Calculated properties

Calculations on the recoil ejection of Al(NH2) from the surface of AlN(10-10), with one NH2 on each top Al and one H on each top N (kick along the outward normal to the group Al(NH2) as a whole, which has 3 Al-N bonds to the surface and whose Al lies 2.49 Å below the highest atom, 0.93 nm² cell at 0 K, one trajectory after a recoil of 17.25 eV) with r2SCAN molecular dynamics yield an Al(NH$_{2}$) center-of-mass kinetic energy along the surface normal at 62.3 fs of 2.54 eV, an Al(NH$_{2}$) center-of-mass kinetic energy along the surface normal at 78.66 fs of 2.06 eV and an Al(NH$_{2}$) center-of-mass kinetic energy along the surface normal at 94.94 fs of 2.12 eV.